DFT (LDA) gives Ag4TiGeS6 (P1, #1) a theoretical Eg of 0.95 eV. DFT-PBEsol predicts that MgSc3Pd2 (P4/mmm, #123) has a theoretical Eg of 0.00 eV.